[PBE0-D3(BJ)//ωB97X-D3(BJ)] gaseous Ru(CO)(NH3), name: ammine(carbonyl)ruthenium (remark: not checked against measurements): vertical ionization energy = 6.72 eV, vertical electron affinity = 0.64 eV, adiabatic electron affinity = 0.73 eV, anion vertical detachment energy = 0.74 eV
[harmonic transition-state theory on rev-vdW-DF2] the reaction SiHCl3* → SiHCl2* + Cl* on Co/Si-terminated CoSi2(110) (remark: this method missed its lab check on barriers; it probably has a faster way to split): log10 of the forward rate constant in s⁻¹ (200 °C) = 8.5, log10 of the forward rate constant in s⁻¹ (300 °C) = 9.1, log10 of the forward rate constant in s⁻¹ (400 °C) = 9.5, log10 of the backward rate constant in s⁻¹ (300 °C, per site at unit coverages) = 1.8, log10 of the reaction probability per collision from the gas (300 °C) = -3.6
[rev-vdW-DF2//r²SCAN+rVV10] clean TiN(100) surface, reaction MoCl5 → MoCl4* + Cl* at a full inhibitor layer of butylamine (bound by BuNH2 → C4H10N* + ½ H2; 5.6 per nm²), 1.78 nm² supercell (remark: not checked against measurements; from a constrained structure, not a true saddle): transition-state energy (relative to the separated reactants) = -0.50 eV, shift of the transition-state energy by the inhibitor (inhibited less uninhibited surface, each at its best site) = 4.33 eV
[LDA on r²SCAN+rVV10 geometries] unsupported (110) nanosheet comprising 6 cationic layers of t-Hf0.5Zr0.5O2 (P42/nmc), indexed using lattice parameters 3.6, 3.6 and 5.2 Å, alternating planes of hafnium and zirconium, uptake of 2 NH3 per 26 Å² cell on each face (remark: not checked against measurements; it may have no barrier to the lower form; only metastable): surface energy (mean of both faces, relative to the crystal and free NH3 at 0 K) = 0.49 J/m2, energy relative to the bulk monoclinic (P21/c) phase and free NH3 at 0 K = 219.5 meV per cation, energy change from the bare film (per NH3 taken up, negative if favorable) = -1.387 eV
[ωB97M-V/SMD//B3LYP-D4] Si-Si scission by H2O(l) (Si model cluster: SiH2(OH)-SiH2SiH3), 3 additional explicit water molecules, pure water, direct pathway without an adduct (remark: this method missed its lab check): gas-phase electronic part of the Gibbs energy barrier at 25 °C = 96.0 kJ/mol, continuum solvation part of the Gibbs energy barrier at 25 °C = -52.4 kJ/mol, zero-point part of the Gibbs energy barrier at 25 °C = 5.0 kJ/mol, thermal enthalpy part of the Gibbs energy barrier at 25 °C = -1.9 kJ/mol, entropic (-TΔS) part of the Gibbs energy barrier at 25 °C = 44.3 kJ/mol
[PBEsol on HSE06 geometries] zinc blende Si0.5Ge0.5 (F-43m), P–vacancy defect pair (P_{Ge}–V_{Si}), an ordered alloy, charge -1, spin 1, about C3v symmetry, nucleus: Ge with 4 Si at 2.40 to 2.42 Å, 4.12 Å from the atom with the most spin, mean of 6 alike (remark: the ground state is unsure): net spin on the atom (in its Voronoi cell) = 0.029 electrons
[r²SCAN-D4//ωB97X-D3(BJ)] gas-phase reaction Hf(N(CH3)2)3Cp + C6H5OH → Hf(OC6H5)(N(CH3)2)3 + CpH, second reactant: a molecular model of a phenolic hydroxyl; surface modeled: an oxidised carbon mask, or a resist (remark: not checked against measurements): activation enthalpy at 298 K (from separated reactants, singlet path) = 27.7 kJ/mol
[dielectric-dependent r²SCAN hybrid on r²SCAN geometries] Ge (Fd-3m), 30° Shockley partial, Burgers vector 1/6⟨112⟩, line along ⟨110⟩, glide plane (111), core structure: glide set, with its core atoms paired along the line, dipole array with cores 19 Å apart (remark: the same calculation in HSE06 missed its lab check): highest filled level above the bulk valence band (with a bulk gap of 0.59 eV) = 0.10 eV, lowest empty level above the bulk valence band (with a bulk gap of 0.59 eV) = 0.45 eV
[DFT-HSE06] 2H-MoSe2, F dopant on a Se site (remark: this method missed its lab check on levels): emission width at 300 K (electron capture at charge +1) = 0.32 eV
[LAK + Boltzmann transport] Ta adatom on CsCl-type RhAl(110), one per surface cell, surface area per cell: 100 Å² (remark: the same calculation in r2SCAN missed its lab check on pure metals; a wider cell would probably scatter more): diffuseness 1 - p of electron scattering (share of drift momentum lost, 0 if specular) = 0.339, added resistivity times thickness per surface of a thick film (averaged over current directions) = 9.94 μΩ cm nm, added resistivity times thickness per surface of a thick film (current along [001]) = 12.63 μΩ cm nm, added resistivity times thickness per surface of a thick film (current along [1-10]) = 7.29 μΩ cm nm, diffuse-scattering cross-section per defect = 24.1 Å², rise in resistivity times thickness over the clean surface's, scaled to one defect per nm² = 7.05 μΩ cm nm
[DFT-r2SCAN] a-InGaZnO4 cooled at a rate of 270 × 10¹² K/s, Zn atom (bonded to 4 O; 2.54 Å from the defect) at interstitial H (charge -1; as H on metal; nearest metals Ga at 1.5 Å, Zn at 2.5 Å, In at 2.6 Å, Zn at 2.9 Å and In at 3.3 Å) (remark: such values missed their lab check; a learned potential made the glass; usually not the lowest form at this charge): quadrupole coupling C_Q of ⁶⁷Zn = 20.8 MHz, field-gradient asymmetry η = 0.72
[DFT-HSE06] Hf substitutional at the S site of freestanding single-layer 2H-WS2 (remark: such sites, shapes and spins missed their lab check): net spin moment (charge +1) = 1 μB, distance from the Hf atom to its nearest neighbour, S (charge +1) = 2.64 Å, Bader charge of the Hf atom (charge +1) = 1.45 e, net spin moment (charge 0) = 0.0 μB, distance from the Hf atom to its nearest neighbour, W (charge 0) = 2.71 Å, Bader charge of the Hf atom (charge 0) = 1.38 e
[HSE06-D3//r²SCAN+rVV10] pyrrole adsorbed on amorphous SiO2 with 4.1 F per nm², coverage 0.69 × 10¹⁴ cm⁻², molecular state (remark: not checked against measurements; one small patch, and a learned potential made the glass; the surface is metastable, as it has a lower form): adsorption energy (negative if bound) = -0.54 eV
[LDA on r²SCAN+rVV10 geometries] the 180° domain wall on (11-20) in wurtzite Zn0.750Mg0.250O, the armchair inversion boundary, one random arrangement of 240 sites (remark: not checked against measurements): wall energy = 206 mJ/m², mean barrier for the wall to move one step, held flat = 127 mJ/m²
[DFT-r2SCAN] Cu (Fm-3m), zinc replacing copper at the intrinsic stacking fault on the (111) plane: Bader charge of Zn (on the site nearest the fault plane) = 0.24 e, distance from Zn to its nearest atom (on the site nearest the fault plane) = 2.541 Å, Bader charge of Zn (far from the fault) = 0.24 e, distance from Zn to its nearest atom (far from the fault) = 2.543 Å, relaxation volume (far from the fault) = 1.8 Å³
[r²SCAN ΔSCF on r²SCAN+rVV10 geometries] pristine (110) facet of rutile-type TiO2, C atom (in C6H18HfN3; bonded to 3 H and N; one of 6 alike) of the adsorbed product of the step Hf(NMe2)4 → Hf(NMe2)3* + NMe2*, at a coverage of 0.87/nm² (remark: not checked against measurements; the product may have lower forms): core-level C 1s binding-energy shift (relative to C bonded to 3 H and N in gaseous Hf(NMe2)4) = -0.11 eV, initial-state part of the C 1s shift (relative to C bonded to 3 H and N in gaseous Hf(NMe2)4) = 1.28 eV, final-state (screening) part of the C 1s shift (relative to C bonded to 3 H and N in gaseous Hf(NMe2)4) = -1.39 eV
[DFT-r2SCAN] CsCl-type RuAl, Sn dopant on an Al site (remark: not checked against measurements): isotropic principal value of the elastic dipole (positive if it expands the crystal) = 9.0 eV
[HISS] baddeleyite-type HfO2, native O interstitial, total magnetic moment 1 μB for q = -1 and 0 μB for q = -2 (remark: one charge is never the lowest (negative U); the host also self-traps holes; from an extrapolated curve; such barriers missed their lab check, and real ones can be far lower): classical capture barrier from the configuration-coordinate curves (hole capture at charge -2) = 0.15 eV
[r²SCAN+rVV10] single Cu adatom on a 1-ML pseudomorphic Cu film on Ta(110) (remark: the adatom is metastable, as it's lower once it enters or rearranges the surface; the adatom is partly embedded, or the surface buckles under it; the added element's arrangement is assumed): distance to the nearest Cu atom (at its lowest site) = 2.35 Å, height above the clean surface's outermost atom (at its lowest site) = 0.34 Å, Bader charge (at its lowest site) = -0.26 e, magnitude of its Hirshfeld spin moment (at its lowest site) = 0.00 μB
[r²SCAN+rVV10] β-Si3N4(0001) (NH2: 6.0 nm⁻², NH: 6.0 nm⁻²), etch step (*N)2(*NH)Si(OH) + HF(g) + H2O(g) → (*N)2SiF(OH)···*NH2 + H2O(g) (HF adding across the Si-N back bond (to *NH), with H2O as the proton's relay), 1.50 nm² surface cell: length of the new Si-F bond in the product = 1.76 Å, length of the new N-H bond in the product = 1.06 Å
[PBE0-D3(BJ)//ωB97X-D3(BJ)] dissociative electron ionisation of an isolated Si3H8 molecule giving neutral SiH(SiH3)2, H⁺ and 2 outgoing electrons (remark: not checked against measurements): thermochemical threshold energy at 0 K = 17.12 eV
[B3LYP-D4/C-PCM] the second intermediate in the aqueous cleavage of the Si-N bond of Si(NH2)F2-NHSiH3 (a cluster model of silicon nitride) by HF, 3 further explicit waters, etchant at 1 mol/L, associative path; at this point: adduct: Si-N distance (bond to the leaving group) = 1.768 Å, Si-O distance (new bond) = 1.905 Å, angle between the new bond and the bond to the leaving group = 92 degrees
[r²SCAN-D4/SMD//B3LYP-D4] aqueous cleavage of the Si-O bond of Si(CH2Cl)(OH)2-OSiH3 (a cluster model of a low-k film or a silane's monolayer) by H3PO4, with 3 extra explicit water molecules and 1 M etchant, via an associative route (remark: this method missed its lab check; the change with temperature is unreliable): log10 of the Eyring rate per bond in s⁻¹ (80 °C, 1 mol/L of etchant) = 1.1, log10 of the Eyring rate per bond in s⁻¹ (160 °C, 1 mol/L of etchant) = 1.1
[ωB97M-V/SMD//B3LYP-D4] the aqueous cleavage of the Sc-O bond of Sc(OH)2(H2O)-OSc(OH)2(H2O) (a cluster model of Sc2O3) by HF, 3 further explicit waters, etchant at 1 mol/L, a path on which the metal first binds the new group (remark: this method missed its lab check; the metal has fewer neighbors than in many solids, so may react far more easily than its film; the metal may hold too few waters; ωB97M-V's barriers on metals are below measured ones; forms with a further bridge, which can be much lower, were left out): gas-phase electronic part of the Gibbs energy barrier at 25 °C = 63.9 kJ/mol, continuum solvation part of the Gibbs energy barrier at 25 °C = -9.4 kJ/mol, zero-point part of the Gibbs energy barrier at 25 °C = -1.6 kJ/mol, thermal enthalpy part of the Gibbs energy barrier at 25 °C = -2.2 kJ/mol, entropic (-TΔS) part of the Gibbs energy barrier at 25 °C = 4.0 kJ/mol
[harmonic transition-state theory on r²SCAN+rVV10//rev-vdW-DF2] the reaction Al(CH3CH(CH2)CH3)Br* → Al(CH3CH(CH2)CH3)* + Br* on Al/Sc-terminated Al3Sc(111) (remark: the same calculation in rev-vdW-DF2 missed its lab check on barriers): log10 of the forward rate constant in s⁻¹ (200 °C) = 11.5, log10 of the forward rate constant in s⁻¹ (300 °C) = 11.7, log10 of the forward rate constant in s⁻¹ (400 °C) = 11.8, log10 of the backward rate constant in s⁻¹ (300 °C, per site at unit coverages) = 10.9
[PBE0-D3(BJ)/SMD//B3LYP-D4] Si–Si cleavage step in silicon wet etching by aqueous HF2⁻ with NH4⁺ (cluster model SiH(SiH3)2-SiH3), 3 extra explicit H2O, [preassociated etchant] = 1 M, associative mechanism (remark: this method missed its lab check): Gibbs energy of the reactant complex relative to the separated reactants (25 °C) = 27.9 kJ/mol, Gibbs energy of the first transition state relative to the separated reactants (Si-F forms, 25 °C) = 88.5 kJ/mol, Gibbs energy of the intermediate relative to the separated reactants (adduct, 25 °C) = 73.2 kJ/mol, Gibbs energy of the second transition state relative to the separated reactants (Si-Si breaks and 2 H transfers, 25 °C) = 127.6 kJ/mol, Gibbs energy of the product complex relative to the separated reactants (25 °C) = -11.7 kJ/mol
[HSE06 (relaxed in HSE06) + transition-state theory with r²SCAN prefactors] an O vacancy in amorphous In-Ga-Zn oxide (In:Ga:Zn = 1:4:1), 174-atom sample no. 2 (remark: a learned potential made the glass; not checked against measurements): log10 of the defect's diffusivity in cm²/s (at 100 °C, Fermi level at the conduction band minimum, with trapping at charge 0) = -20.3, log10 of the defect's diffusivity in cm²/s (at 200 °C, Fermi level at the conduction band minimum, with trapping at charge 0) = -16.1, log10 of the defect's diffusivity in cm²/s (at 300 °C, Fermi level at the conduction band minimum, with trapping at charge 0) = -13.3, log10 of the defect's diffusivity in cm²/s (at 400 °C, Fermi level at the conduction band minimum, with trapping at charge 0) = -11.4
[DFT-PBEsol] wurtzite AlN with Zn on 16.7% of the cation sites and Zr on 16.7% of the cation sites, (0001) film at +2% biaxial strain, one quasi-random Al32Zn8Zr8N48 cell (remark: the same calculation in r2SCAN+rVV10 missed its lab check): electromechanical coupling kt² = 21.8 %
[ωB97X-D3(BJ)] transition state of the gas-phase ligand exchange Ni(tmeda)Cl2 + Si2H6 → NiH(tmeda)Cl + SiH3SiH2Cl, triplet path; tmeda: tetramethylethylenediamine: Ni-Cl distance (breaking bond) = 2.44 Å, Ni-Cl Mayer bond order (breaking bond) = 0.40, Si-H distance (breaking bond) = 1.67 Å, Si-H Mayer bond order (breaking bond) = 0.49, Ni-H distance (forming bond) = 1.67 Å, Ni-H Mayer bond order (forming bond) = 0.41
[transition-state theory on r²SCAN+rVV10] Hf2Si2O5N2 with an amorphous structure, reaction Si-O + HF → Si-F + H-O of one molecule with one Si-O bond, at one 1.6 Å bond picked for a low transition state, with the attacked Si bonded to 3 O and 1 N, and the leaving O to 1 Si and 1 Hf at an angle of 137° to the bond (remark: not checked against measurements; a learned potential made the glass; other bonds change too; the search is unsure in glasses with a metal; the highest of 2 saddles; the attacked bond doesn't fully break; no tunnelling or back reaction): log10 of the rate per bond in s⁻¹ (in equilibrium with the gas at 1 bar, 400 °C) = 8.7, log10 of the rate per bond in s⁻¹ (in equilibrium with the gas at 1 bar, 900 °C) = 7.3
[r²SCAN+rVV10] hydrogenated silicon-rich silicon nitride (SRN, a-SiN:H, H atomic fraction 13%) represented by Si52N56H16, reaction Si-N + NH3 → Si-NH2 + H-N of one molecule with one Si-N bond, before exposure to the molecule, at a single typical 1.75 Å bond, target Si 4-fold coordinated by N, leaving N 3-fold by Si at 118° and 127° to the bond (remark: the glass is a bond-switching model): Bader charge of the attacked Si = 3.08 e, Bader charge of the leaving N = -2.30 e
[rev-vdW-DF2] Mo2C (Pbcn) (remark: not checked against measurements): harmonic enthalpy of formation at 298 K = -0.188 eV/atom